tetragonal ZrF3 in P4/n, No. 85
functional: r2SCAN
crystal density: 5.01 g/cm³
decomposition energy (negative if stable): 98 meV/atom
E_coh: 5.78 eV atom⁻¹
experimental value: ZrF3 (phase not stated): density 4.26 g/cm³